* Ag₈InMg₂ (Imm2, #44): r2SCAN shortest Ag–Ag distance 2.77 Å, NN Mg–Ag separation 2.77 Å, NN Ag–In separation 2.86 Å
* As₂CaRh₃ (C2/m, #12): r2SCAN NN Rh–As separation 2.36 Å, NN Ca–As separation 3.02 Å
* La₆Mg₅Sn (Cmmm, #65): r2SCAN NN La–Mg separation 3.37 Å, NN La–Sn separation 3.41 Å
* NbV2Ir (P42/mmc): r2SCAN shortest V–V distance 2.40 Å, shortest Nb–Nb distance 2.48 Å, NN V–Ir separation 2.72 Å
* CsTl2NbBr8 (P2/m): r2SCAN+rVV10 NN Nb–Br separation 2.51 Å, NN Tl–Br separation 3.04 Å, NN Cs–Br separation 3.68 Å
* CCaN₂ (P2₁/c, #14): r2SCAN NN C–N separation 1.23 Å, NN Ca–N separation 2.40 Å
* Mg₃NiSc₄ (P4/mmm, #123): r2SCAN NN Sc–Ni separation 2.73 Å, NN Sc–Mg separation 3.18 Å
* CuH₂Rb (Fd-3m, #227): r2SCAN NN Cu–H separation 1.68 Å, NN Rb–H separation 3.22 Å
* NbO₆SnYb₂ (C2/m, #12): r2SCAN NN Nb–O separation 1.98 Å, NN Yb–O separation 2.20 Å, NN Sn–O separation 2.33 Å
* Br₅Rb₂STa (I4mm, #107): r2SCAN+rVV10 NN Ta–S separation 2.19 Å, NN Ta–Br separation 2.56 Å, NN Rb–Br separation 3.64 Å
* Nb3Ni4As4 (Pm): r2SCAN NN Ni–As separation 2.29 Å, NN Nb–As separation 2.53 Å
* Ga₃NO₃ (P-6, #174): r2SCAN NN Ga–N separation 1.82 Å, NN Ga–O separation 1.87 Å